Within r²SCAN, LiMnS2 (lithium manganese sulfide) (C2/m, monoclinic) (remark: the magnetic order is undecided) is found to have a net magnetic moment μ of 0.00 μ_B/atom. Within HSE06, Sm6Ge2RuS14 (P3) (remark: 4f levels left out) is found to have a theoretical band gap of 2.22 eV. Within r2SCAN+rVV10, La4Ni3IrAl4 (Pm) is found to have a formation energy from the elements of -0.59 eV atom⁻¹. A (101) slab of NaThPd6 intermetallic (P4/mmm, tetragonal) was studied in r²SCAN, where its vacuum work function equals 3.74 eV. TaIr7 intermetallic (P-6m2, hexagonal) was studied in r²SCAN, where its shear modulus equals 168 GPa and its modulus of elasticity equals 436 GPa. NbCuSi (niobium copper silicide) (Cmcm, orthorhombic) was studied in r²SCAN, where its V/N equals 14.6 Å3/atom. SrLa12Sn2TcO24 (P1, triclinic) was studied in r²SCAN, where its crystal density equals 5.89 g/cm³, its energy relative to competing phases equals 60 meV/atom and its E_coh per atom equals 6.49 eV atom⁻¹. HfSn2O6 (hafnium tin oxide) (P42/mnm, tetragonal) was studied in r²SCAN, where its theoretical band gap equals 3.09 eV. α-quartz SiO2 was studied in r²SCAN, where its compression modulus equals 38 GPa. As measured, it has a bulk modulus of 39 GPa (α-quartz). Cs3Li2SiAs3 (C2/m, monoclinic) was studied in G0W0 from r2SCAN, where its theoretical QP gap at the G0W0 level equals 2.30 eV. LiSr6La2V3O16 (Cm, monoclinic) was studied in r2SCAN+U, where its crystal density equals 5.46 g/cm³ and its energy relative to competing phases equals 17 meV/atom. Within r²SCAN, LuHfCuAl3 intermetallic (R3m, rhombohedral) is found to have a V/N of 17.2 Å3/atom. Within r2SCAN+rVV10, the (0001) surface of SrSnSe2 (R-3m) is found to have a γ_surf of 0.34 J/m2. ZnBeSe2 (P-4m2) was studied in r2SCAN+rVV10, where its V/N equals 19.7 Å3/atom. Within r²SCAN, BaIrSn2Ge (I4mm) is found to have a V/N of 24.9 Å3/atom. The (01-12) surface of LuSc2P3 (P-3m1) was studied in r²SCAN, where its vacuum work function equals 4.30 eV. Within r²SCAN, a (0001) slab of Ti12In5C8 (titanium indium carbide) (P-6m2, hexagonal) (remark: on (0001), next to In) is found to have an E_a(H2O(g) dissociative adsorption, r2SCAN) of 1.01 eV, a r2SCAN activation energy for dissociation of adsorbed H2O of 1.22 eV, a r2SCAN TS energy for H2O dissociation relative to the gas-phase molecule and clean surface of 1.01 eV and a dissociative chemisorption energy of H2O with fragments on neighbouring sites at the r²SCAN level of 0.24 eV. TiTaN2 (titanium tantalum nitride) (P63/mmc, hexagonal) was studied in r²SCAN, where its crystal density equals 10.59 g/cm³, its energy relative to competing phases equals 70 meV/atom, its E_coh per atom equals 7.14 eV atom⁻¹ and its DOS at the Fermi level equals 0.46 per eV per atom. Within r2SCAN+rVV10, a (100) slab of Cd5In6Al4S20 (cadmium indium aluminum sulfide) (I-4, tetragonal) is found to have a γ_surf of 0.73 J/m2. Within r²SCAN, W2C (Pbcn) is found to have a net magnetic moment μ of 0.00 μ_B/atom. Within RPA, on RPBE's structures, a (100) slab of Nb3Ir5 intermetallic (Amm2, orthorhombic) is found to have a RPA adsorption energy of CO of -1.77 eV. CdIn2Te4 (cadmium indium telluride) (P-42m, tetragonal) was studied in r2SCAN+rVV10, where its shear modulus equals 15 GPa and its modulus of elasticity equals 39 GPa. Within HSE06, Mg2TiGeO6 (R3, rhombohedral) is found to have a theoretical E_g (direct) of 5.08 eV and a theoretical energy gap including spin-orbit interaction of 5.02 eV. The (132) surface of Ni8Cu6Sb5 (I-4) (slab: large) was studied in r²SCAN, where its energy of hydrogen adsorption with the regularized-restored SCAN (r²SCAN) functional equals -0.76 eV, its r2SCAN E_ad(CH3) equals 0.49 eV and its r2SCAN adsorption energy of H relative to that of CH3 equals -1.26 eV. Within the study of a defect (r2SCAN+rVV10, against HSE06's band edges, with one trapped carrier's self-interaction removed), a zinc atom occupying an aluminum lattice site in Al2Te2Se (Cmc21, orthorhombic) is found to have a ΔE_f of the defect at midgap under optimal growth conditions for its formation of -0.02 eV. Hf3CBi (Cmcm, orthorhombic) was studied in r²SCAN, where its compression modulus equals 125 GPa. Within r²SCAN, the (10-2) surface of BiTa3O9 (P21/m) is found to have a VBM depth below vacuum of 6.92 eV. Within r²SCAN, a (120) slab of Mn5Pt6Sb5 (manganese platinum antimonide) (I-4, tetragonal) is found to have a vacuum work function of 4.49 eV. Within PBEsol, Hf4VTe4 (hafnium vanadium telluride) (I4/m, tetragonal) is found to have a compression modulus of 80 GPa. Within r²SCAN, MnIr3 intermetallic (P63/mmc, hexagonal) is found to have a formation energy from the elements of -0.20 eV atom⁻¹. Within r²SCAN, GaReO5 (gallium rhenium oxide) (I-4, tetragonal) is found to have a formation energy from the elements of -1.74 eV atom⁻¹. Within r2SCAN with spin-orbit coupling, W18CS35 (P3m1) is found to have a spin splitting at the top of the valence band with the r2SCAN meta-GGA of 0.000 meV, a linear-in-k spin-splitting parameter of the valence band edge from r²SCAN of 0.00 eV Å, a Rashba contribution to the spin texture at the valence band edge (r2SCAN) of 0.00 %, a spin splitting at the bottom of the conduction band with the r2SCAN meta-GGA of 79 meV and a valley splitting Δ_v of the valence band edge at the r²SCAN level of 0.000 meV.